Calculated properties

Calculations on CoFeMn(100) surface (#42) (d_slab = 6.8 Å) with PBE yield a work function of 3.53 eV.